According to rev-vdW-DF2, CH3CH2CH2C* → CH3CH2CHC* + H* on Al/Ru-terminated RuAl(110) (remark: this method missed its lab check) has a reaction barrier measured from the adsorbed reactant of 0.51 eV.
According to rev-vdW-DF2, the reaction Rh(acac)(cod)* → Rh(acac)* + cod* on Rh(211) precovered with 5.6 Al per nm² (1.78 nm² cell, acac: acetylacetonate, cod: 1,5-cyclooctadiene) (remark: this method missed its lab check on clean surfaces' barriers; it may split as it lands) has a reaction barrier measured from the adsorbed reactant of 0.90 eV.
According to r2SCAN+rVV10//rev-vdW-DF2, the splitting of surface-bound Ta(CH3)(NH)Cl into surface-bound Ta(NH)Cl and CH3 on the nitrogen-terminated (10-11) face of the epsilon phase of TaN (remark: the same calculation in rev-vdW-DF2 missed its lab check) has a reaction barrier measured from the adsorbed reactant of 0.93 eV.
At the RPBE//rev-vdW-DF2 level, MoOI* → MoI* + O* on the Si-terminated Mo5Si3(110) surface shows a reaction barrier measured from the adsorbed reactant of 0.42 eV.
According to rev-vdW-DF2, the reaction SiH2Cl2* → SiHCl2* + H* on Si-terminated CoSi2(111) precovered with 3.6 CO per nm² (in-plane cell area 1.12 nm²) (remark: this method missed its lab check on clean surfaces' barriers) has a reaction barrier measured from the adsorbed reactant of 0.81 eV, a reverse activation barrier from the separately adsorbed products of 1.25 eV and a transition-state energy relative to the gas-phase reactant of 0.36 eV.
At the optB88-vdW//rev-vdW-DF2 level, the reaction Ir(EtCp)(cod)* → Ir(EtCp)* + cod* on Ir(111) precovered with 3.7 NH per nm² (1.61 nm² cell, cod: 1,5-cyclooctadiene) (remark: the same calculation in rev-vdW-DF2 missed its lab check on clean surfaces' barriers; the layer has a lower arrangement that the search missed; the search may have missed a lower arrangement of the layer; only an estimate, as no saddle converged; DFT didn't follow the whole path) shows a reaction barrier measured from the adsorbed reactant of 2.27 eV and a transition-state energy relative to the gas-phase reactant of 0.92 eV.
At the rev-vdW-DF2 level, the reaction CHCHCHCHCCH* → CHCHCHCH* + CHC* on Hf/N-terminated HfN(100) (remark: this method missed its lab check; a much lower path may exist) shows a reaction barrier measured from the adsorbed reactant of 1.33 eV.
According to RPBE//rev-vdW-DF2, the reaction Ni(CH2CHCH2)(Cp)* → Ni(CH2CHCH)(Cp)* + H* on Ni-terminated δ-Ni2Si(100) (axes b < a < c) precovered with 7.6 H per nm² (in-plane cell area 1.05 nm²) (remark: the layer rearranges into a higher form than its reference, and a lower one may exist; an adsorbate's ring lies on the surface, and has nearly left its metal; the barrier may be too high, as the path starts above the reactants' lowest state; the reactant is unbound in this method, so this means little) has a reaction barrier measured from the adsorbed reactant of 1.10 eV.
At the rev-vdW-DF2 level, the reaction MoF5* → MoF4* + F* on Mo(110) precovered with 14.3 Al per nm² (1.12 nm² cell) (remark: this method missed its lab check on clean surfaces' barriers; an adsorbed state may be short-lived; it may split as it lands) shows a reaction barrier measured from the adsorbed reactant of 0.02 eV.
According to optB88-vdW//rev-vdW-DF2, the reaction AlBr2I* → AlBrI* + Br* on Al-terminated D023-ZrAl3(110) (remark: the same calculation in rev-vdW-DF2 missed its lab check) has a reaction barrier measured from the adsorbed reactant of 0.02 eV and a transition-state energy relative to the gas-phase reactant of -2.41 eV.
According to optB88-vdW//rev-vdW-DF2, the reaction Cu(hfac)(cod)* → Cu(cod)* + hfac* on Al-terminated θ-CuAl2(001) precovered with 21.9 Cu per nm² (1.83 nm² cell, cod: 1,5-cyclooctadiene, hfac: hexafluoroacetylacetonate) (remark: the same calculation in rev-vdW-DF2 missed its lab check on clean surfaces' barriers; the surface itself rearranges; the layer rearranges into a lower form than its reference; an adsorbed state may be short-lived; it may split as it lands; the saddle has no imaginary mode on a rigid slab; counts from the reactant's rearranged layer; the layer is metastable; an earlier saddle may be higher) has a reaction barrier measured from the adsorbed reactant of 0.17 eV.
According to optB88-vdW//rev-vdW-DF2, the reaction Ni(acac)* → Ni(CH3C(O)CHC(CH2)O)* + H* on Al-terminated Ni2Al3(10-11) (acac: acetylacetonate) (remark: the same calculation in rev-vdW-DF2 missed its lab check; the barrier may be too low, as DFT didn't follow the whole path) has a reaction barrier measured from the adsorbed reactant of 0.35 eV.
According to rev-vdW-DF2, the reaction MoH2Cp2* → MoH2(cyclo[CCHCHCHCH])(Cp)* + H* on Si-terminated tetragonal MoSi2(112) precovered with 19.4 Mo per nm² (1.65 nm² cell) (remark: this method missed its lab check on clean surfaces' barriers; an adsorbate's ring lies on the surface, and has nearly left its metal; an adsorbed state may be short-lived) has a reaction barrier measured from the adsorbed reactant of 0.41 eV.
According to RPBE//rev-vdW-DF2, HCOOH* → HCOO* + H* on Ru(0001) with 2.9 trimethylenemethane units per nm² preadsorbed (1.02 nm² cell, tmm: trimethylenemethane) (remark: the barrier may be too high, as the path starts above the reactants' lowest state; the reactant is unbound in this method, so this means little) has a reaction barrier measured from the adsorbed reactant of 0.20 eV.
According to r2SCAN+rVV10//rev-vdW-DF2, the reaction H2* → 2 H* on CH3-precovered (8.8 nm⁻²), Al/Ir-terminated IrAl(110) (in-plane cell area 1.02 nm²) (remark: the same calculation in rev-vdW-DF2 missed its lab check on clean surfaces' barriers; the barrier may be too low, as DFT didn't follow the whole path) has a reaction barrier measured from the adsorbed reactant of 1.27 eV, a reverse activation barrier from the separately adsorbed products of 2.32 eV and a transition-state energy relative to the gas-phase reactant of 1.22 eV.
According to RPBE//rev-vdW-DF2, the reaction AlCpI* → Al(Cp)* + I* on Al/Cu-terminated η2-CuAl(001) (axes b < c < a) (remark: an adsorbate has partly split) has a reaction barrier measured from the adsorbed reactant of 0.67 eV.
According to r2SCAN+rVV10//rev-vdW-DF2, the dissociation of adsorbed WOCl4 into adsorbed WCl4 and O on W-covered, Si-terminated tetragonal WSi2(112) (18.5 W nm⁻²) (in-plane cell area 1.24 nm²) (remark: the same calculation in rev-vdW-DF2 missed its lab check on clean surfaces' barriers; an adsorbed state may be short-lived; it may split as it lands; the barrier may be far too high, as the path may not begin at the reactant's lowest pose; the saddle has no imaginary mode on a rigid slab; the layer is metastable; further bonds break past the saddle) has a reaction barrier measured from the adsorbed reactant of 0.76 eV.
According to RPBE//rev-vdW-DF2, Pt(CH2CCH2)* → Pt* + CH2CCH2* on the Pt(111) surface (remark: the saddle has no imaginary mode on a rigid slab) has a reaction barrier measured from the adsorbed reactant of 0.80 eV.
At the RPBE//rev-vdW-DF2 level, Si2H6* → SiH3SiH2* + H* (MnP-type RhSi(011), b < a < c, Si-terminated, precovered with 12.6 Si nm⁻²) (in-plane cell area 1.58 nm²) (remark: the search may have missed a lower arrangement of the layer; the reactant is unbound in this method, so this means little) shows a reaction barrier measured from the adsorbed reactant of 0.38 eV.
At the optB88-vdW//rev-vdW-DF2 level, AlCl2F* → AlClF* + Cl* on the Al-terminated NiAl(100) surface (remark: the same calculation in rev-vdW-DF2 missed its lab check) shows a reaction barrier measured from the adsorbed reactant of 0.23 eV and a transition-state energy relative to the gas-phase reactant of -2.59 eV.
According to r2SCAN+rVV10//rev-vdW-DF2, the transfer of one iodine atom from AlI3* to the surface, leaving AlI2*, on Al/Rh-terminated RhAl(110) at an initial coverage of 15.8 Al* per nm² (in-plane cell area 1.01 nm²) (remark: the same calculation in rev-vdW-DF2 missed its lab check on clean surfaces' barriers; the surface itself rearranges) has a reaction barrier measured from the adsorbed reactant of 0.03 eV and a transition-state energy relative to the gas-phase reactant of -1.99 eV.
According to RPBE//rev-vdW-DF2, the splitting of surface-bound SiF2N(CH3)2 into surface-bound SiFN(CH3)2 and one fluorine adatom on the nickel/silicon-terminated (010) face of NiSi (b the shortest axis, c the longest) has a reaction barrier measured from the adsorbed reactant of 0.55 eV.
At the rev-vdW-DF2 level, SiH2Cl2* → SiH2Cl* + Cl* on Si-terminated NiSi2(111) with 8.7 Cl nm⁻² preadsorbed (in-plane cell area 1.15 nm²) (remark: this method missed its lab check on clean surfaces' barriers; the surface itself rearranges; the barrier may be too high, as the path starts above the reactants' lowest state; the layer rearranges into a higher form than its reference, and a lower one may exist) shows a reaction barrier measured from the adsorbed reactant of 3.06 eV.
According to r2SCAN+rVV10//rev-vdW-DF2, the elementary step CH3(ads) → CH2(ads) + H(ads) on Al3Sc(111) terminated by both Al and Sc, at CH3 precoverage of 8.6 nm⁻² (in-plane cell area 1.16 nm²) (remark: the same calculation in rev-vdW-DF2 missed its lab check on clean surfaces' barriers) has a reaction barrier measured from the adsorbed reactant of 1.24 eV, a reverse activation barrier from the separately adsorbed products of 1.22 eV and a coverage-induced shift of the transition-state energy from its clean-surface value, both relative to the gas phase of 0.90 eV.
According to rev-vdW-DF2, SiH3CH3* dissociating into SiH2CH3* and H* on Ru/Si-terminated RuSi (CsCl type) (110) precovered with 6.2 CO per square nanometre (in-plane cell area 0.97 nm²) (remark: this method missed its lab check on clean surfaces' barriers; it may split as it lands) has a reaction barrier measured from the adsorbed reactant of 0.66 eV.
At the optB88-vdW//rev-vdW-DF2 level, the reaction TiCpCl3* → TiCl3* + (Cp)* on Si-terminated C54-TiSi2(111) precovered with 17.6 Ti per nm² (in-plane cell area 1.36 nm²) (remark: the same calculation in rev-vdW-DF2 missed its lab check on clean surfaces' barriers; the program warned about an electronic state; an adsorbed state may be short-lived; it may split as it lands; DFT didn't follow the whole path) shows a reaction barrier measured from the adsorbed reactant of 0.70 eV.